DFT results

formula; symmetry; system; functional; remark; result; experiment
rhenium(0001) surface; P63/mmc; 6.7 Å thick layer; WC; -; N(E) within ~0.2 eV of EF 1.113 states/eV per atom; -
PbSnO2 (lead tin oxide); P4mm; 2D form, 2-layer; rev-vdW-DF2; doubtful; conduction band minimum below the vacuum level 4.5 eV; -
TaNbO5 (tantalum niobium oxide); C2/m; -; hybrid DFT (HSE06); -; calculated energy band gap 3.2 eV; -
Bi4 Br1 Cl3 O4; Amm2; neutral Br self-interstitial, supercell size: 24 atoms; DFT (PBE); -; "calculated maximum gap around the Fermi energy 0.257 eV; calculated highest occupied to lowest unoccupied eigenvalue gap 0.000 eV"; -
wurtzite MgTe; P63mc; (10-10) surface, 4.0 Å film; HSE06@PBE; -; calculated lowest direct bandgap 3.598 eV; bulk MgTe (β, wurtzite, P63mc): band gap 3.49 eV (direct)
ordered Ga0.5Al0.5P(11-20) surface; R3m; 7.8 Å thick layer; PET-OMat-S+D3(BJ) (machine-learned potential); -; E_surf 1.1 J/m2; -
ordered Ta0.5Nb0.5N(11-20) surface; P-6m2; 7.4 Å thick layer; PET-OMAD-S (machine-learned potential); -; E_surf 2.9 J/m2; -
Ta3CrSe8 (tantalum chromium selenide); -; 2D form; PW91; -; workfunction 4.8 eV; -
Br1 I1 K1 Rb1(110) surface; P4/mmm; 14.1 Å thick layer; DFT (PBEsol); -; calculated lowest direct bandgap 3.927 eV; -
Ge2 Hf1 N8 Si2 Zr1; Pm; -; DFT (PBE); -; "average distance from Ge to its 4 nearest neighbors 1.874 Å; average distance from Zr to its 4 nearest neighbors 2.050 Å"; -
Ge2 Ir2 Ni1 Pd1 Si2; Pm; -; MACE-MPA-0 (machine-learned potential); -; V/N 15 Å³ per atom; -
Sc5AlN6 (scandium aluminum nitride); C2/m; (100) surface plane, 6.6 Å thick layer; DFT (PBEsol); -; conduction band minimum below the vacuum level 2.9 eV; -
PbCdTe2 (lead cadmium telluride); R-3m; (11-20) surface plane, 9.0 Å thick layer; DFT (PBEsol); -; ionization energy 4.8 eV; -
Sc3In2GaN6 (scandium indium gallium nitride); C2/m; -; DFT (r2SCAN); doubtful: it includes the strain energy of another functional's geometry; energy of mixing ΔE_mix (reference states: ScInN2 and ScGaN2, both in space group R-3m) 22.18 meV/atom; -
CoNi2Si6 (cobalt nickel silicide); Immm; Cu incorporated on the Si sublattice (next to 2 Co and 2 Ni), 1 of 24 replaced; DFT (PBE); -; N(E) within ~0.4 eV of EF 0.211 states/eV per atom; -
ReCoSi2; P21; -; DFT (PBEsol); -; V/N 12 Å³ per atom; -
TiV3O8 (titanium vanadium oxide); Cm; -; DFT (r2SCAN); -; net spin moment 0.2 Bohr magnetons per atom; -
CaMg2Sb2 (calcium magnesium antimonide); P-3m1; (0001) surface plane, 7.5 Å thick layer; DFT (PBE); -; ionization energy 3.7 eV; -
tungsten diarsenide(100) surface; C2/m; 12.0 Å thick layer; DFT (PBE); -; workfunction 4.6 eV; -
intermetallic AgAl(001) surface; I41/amd; 8.4 Å thick layer; EAM (force field); -; E_surf 1.0 J/m2; -
1T-titanium ditelluride; P-3m1; 2D form, 2-layer; r2SCAN+D3(BJ); -; "⟨dNN⟩ 2.764 Å; distance between the outermost atomic planes 10.10 Å; mean layer spacing 6.672 Å"; -
ordered GaAs0.75P0.25; P-43m; neutral As antisite on the P site, 32-site supercell, all Δμ = 0 relative to the elemental phases; SevenNet-0 (machine-learned potential); -; E_form 0.2 eV; -
ordered SnS1.75Se0.25; P3m1; -; PBE+D3(BJ); -; "unit cell dimension a 3.688 Å; lattice parameter c 23.30 Å"; -
BiSb3SeTe5; Cm; neutral Se-on-Te antisite (site 4 of 5), 30-atom cell, from the pure elements; PET-MAD-S 1.6+D3(BJ) (machine-learned potential); -; E_form -0.1 eV; -
TiAl3O6; R3; -; DFT (r2SCAN); -; maximum local spin moment 0.908 Bohr magnetons; -
gallium selenide; -; 2D form; HSE06+D3(BJ); -; ionization energy 6.1 eV; -
ordered CdS0.5Se0.5; R-3m; neutral vacancy on the S sublattice, 28-site supercell, all Δμ = 0 relative to the elemental phases; PET-MAD-S 1.6 (machine-learned potential); -; E_form 2.3 eV; -
Ga2AlAs2Sb; Pmn21; -; PET-OMAD-S (machine-learned potential); -; θD from the mean sound velocity 303.4 K; -
B1 La1 Ni1 P1(100) surface; P4/nmm; 12.1 Å thick layer; optB86b-vdW; doubtful: it includes the strain energy of another functional's geometry; E_surf 1.3 J/m2; -
MgCu2-type SrAl2; Fd-3m; neutral vacancy on the Sr sublattice, Sr-rich environment, 48 atoms per supercell; LAK; doubtful: it includes the strain energy of another functional's geometry; E_form 1.8 eV; -
chromium(III) chloride; P3212; 2D form, 2-layer; rev-vdW-DF2; -; calculated energy band gap 1.7 eV; CrCl3 (phase not stated): band gap 1.6 eV (film, MBE-grown monolayer, scanning tunnelling spectroscopy)
intermetallic Mn3Sn(0001) surface; P63/mmc; 8.5 Å thick layer; DFT (LDA); -; calculated energy band gap 0.0 eV; -